Computed values

rVV10 gives a sheet of CrPO5 [P4/n] (1 layer) an energy of cleavage of 0.4 J/m².
r²SCAN gives Te substituting for As (site 1 of 5) in In7AlAs5Sb3 [Pm] (1 in 10) a lattice parameter a of 7.677 Å, a unit-cell edge length b of 4.460 Å, a mean dopant–neighbour distance over the 4 closest atoms of 2.906 Å and a relative change in volume per atom of 2.428 %.
GGA-PBEsol gives La2S2Po [P-3m1] a bulk elastic modulus of 57 GPa.
r²SCAN predicts that Au4GeO4 [P42/n] has a conduction-band effective mass of 0.70 m₀.